Computed values

At the r2SCAN level, NiSn (Pbam) shows a compression modulus of 130 GPa.